tetragonal ScCo$_{4}$P$_{2}$ (P4$_{2}$/mnm) by r2SCAN -> stiffness coefficient c$_{11}$ 297 GPa, stiffness coefficient c$_{12}$ 159 GPa, stiffness coefficient c$_{13}$ 115 GPa, stiffness coefficient c$_{33}$ 337 GPa, stiffness coefficient c$_{44}$ 109 GPa, stiffness coefficient c$_{66}$ 129 GPa
TlFeSe2 (C2/m) by r2SCAN+rVV10 -> stiffness coefficient c$_{44}$ 10.7 GPa, stiffness coefficient c$_{55}$ 8.9 GPa, stiffness coefficient c$_{66}$ 6.8 GPa, stiffness coefficient c$_{15}$ 1.0 GPa, stiffness coefficient c$_{25}$ 0.4 GPa, stiffness coefficient c$_{35}$ -2.6 GPa
Ba2AgCo3F12 (C2/m) by r2SCAN+U -> stiffness coefficient c$_{11}$ 72.4 GPa, stiffness coefficient c$_{12}$ 50.2 GPa, stiffness coefficient c$_{13}$ 26.7 GPa, stiffness coefficient c$_{22}$ 118 GPa, stiffness coefficient c$_{23}$ 31.1 GPa, stiffness coefficient c$_{33}$ 91.0 GPa
monoclinic AgIrF$_{5}$ (C2/c) by r2SCAN -> stiffness coefficient c$_{46}$ 1.2 GPa
trigonal PtS$_{2}$O$_{6}$F$_{2}$ (P-3) by r2SCAN+rVV10 -> stiffness coefficient c$_{11}$ 46.8 GPa, stiffness coefficient c$_{12}$ 14.9 GPa, stiffness coefficient c$_{13}$ 15.9 GPa, stiffness coefficient c$_{33}$ 32.1 GPa, stiffness coefficient c$_{44}$ 14.3 GPa, stiffness coefficient c$_{14}$ -7.2 GPa
hexagonal Hf$_{3}$Al (P6$_{3}$/mmc) by r2SCAN -> stiffness coefficient c$_{11}$ 179 GPa, stiffness coefficient c$_{12}$ 87.3 GPa, stiffness coefficient c$_{13}$ 64.7 GPa, stiffness coefficient c$_{33}$ 226 GPa, stiffness coefficient c$_{44}$ 72.8 GPa
orthorhombic Ca$_{7}$In$_{3}$N$_{2}$ (Cmmm) by r2SCAN -> stiffness coefficient c$_{44}$ 41.4 GPa, stiffness coefficient c$_{55}$ 44.8 GPa, stiffness coefficient c$_{66}$ 41.7 GPa
monoclinic PdAg$_{2}$ (C2/m) by r2SCAN -> stiffness coefficient c$_{46}$ 7.7 GPa
Ca2LaSbO6 (Pc) by r2SCAN -> stiffness coefficient c$_{11}$ 223 GPa, stiffness coefficient c$_{12}$ 108 GPa, stiffness coefficient c$_{13}$ 85.5 GPa, stiffness coefficient c$_{22}$ 228 GPa, stiffness coefficient c$_{23}$ 80.8 GPa, stiffness coefficient c$_{33}$ 215 GPa
trigonal Ti$_{4}$Ga$_{2}$CO (P-3m1) by r2SCAN -> stiffness coefficient c$_{11}$ 291 GPa, stiffness coefficient c$_{12}$ 77.3 GPa, stiffness coefficient c$_{13}$ 104 GPa, stiffness coefficient c$_{33}$ 280 GPa, stiffness coefficient c$_{44}$ 116 GPa, stiffness coefficient c$_{14}$ 12.1 GPa
tetragonal TaPd$_{8}$ (I4/mmm) by r2SCAN -> stiffness coefficient c$_{11}$ 313 GPa, stiffness coefficient c$_{12}$ 113 GPa, stiffness coefficient c$_{13}$ 172 GPa, stiffness coefficient c$_{33}$ 250 GPa, stiffness coefficient c$_{44}$ 98.9 GPa, stiffness coefficient c$_{66}$ 36.1 GPa
cubic MgPdAgAl (F-43m) by r2SCAN -> stiffness coefficient c$_{11}$ 145 GPa, stiffness coefficient c$_{12}$ 98.2 GPa, stiffness coefficient c$_{44}$ 67.3 GPa
Mn2FeTaO6 (R3) by r2SCAN+U -> stiffness coefficient c$_{15}$ 0.3 GPa
hexagonal Ti$_{6}$Bi$_{2}$P (P-62m) by r2SCAN -> stiffness coefficient c$_{11}$ 182 GPa, stiffness coefficient c$_{12}$ 95.9 GPa, stiffness coefficient c$_{13}$ 86.1 GPa, stiffness coefficient c$_{33}$ 152 GPa, stiffness coefficient c$_{44}$ 66.5 GPa
hexagonal ScHSe (P-6m2) by r2SCAN -> stiffness coefficient c$_{11}$ 199 GPa, stiffness coefficient c$_{12}$ 57.3 GPa, stiffness coefficient c$_{13}$ 40.3 GPa, stiffness coefficient c$_{33}$ 214 GPa, stiffness coefficient c$_{44}$ 76.1 GPa
cubic Ca$_{3}$Ni$_{6}$Ge$_{2}$ (Im-3m) by r2SCAN -> stiffness coefficient c$_{11}$ 149 GPa, stiffness coefficient c$_{12}$ 68.2 GPa, stiffness coefficient c$_{44}$ 65.6 GPa